First-principles data

* SnWTe4 in No. 187: LAK mean density of states in a window of roughly ±0.2 eV centred on EF 0.315 states/eV per atom
* In in Im-3m: r²SCAN+D3(BJ) mean density of states in a window of roughly ±0.2 eV centred on EF 0.432 states/eV per atom, mean magnitude of the group velocity on the Fermi surface 16.30 10⁵ m/s, elastic constant C11 39.65 GPa, elastic constant C12 46.72 GPa, elastic constant C44 9.04 GPa